DFT results

the [Y(H$_{3}$SiO$_{4}$)$_{2}$(H$_{2}$O)$_{6}$]⁺ cation in water (dodecahedral, singlet, ligand bound by 2 O, protonated at O ×6; ligand, in any protonation state: silicate) was studied in B3LYP-D4/C-PCM with 12 explicit outer waters, where its average Y–O(ligand) bond length equals 2.234 Å, its average Y–O$_{w}$ bond distance equals 2.501 Å, its H-bond count with outer waters (solute as donor) equals 13 and its number of H-bonds accepted by the solute from the outer waters equals 7.